## L12 Ru₃Nb, Nb-site vanadium, 1 in 8
HISS results
DOS within ~0.4 eV of E_F: 0.772 states/eV per atom

## cubic CoIr₇ (Fm-3m, No. 225), Rh_Co center, 1 in 4
hybrid DFT (HSE06) results
DOS within ~0.4 eV of E_F: 0.614 states/eV per atom
degree of spin polarisation around E_F: -1.62 %
largest on-site spin moment: 2.442 Bohr magnetons